Computed values

* In₂PBi [I4̄2d]: DFT (r2SCAN) atomic volume 31.4 Å³/atom